Computed values

formula  symmetry  case  functional  surface formation energy [J/m^2]
ZrIrZn  Cmcm  (001) surface  DFT-r2SCAN  1.84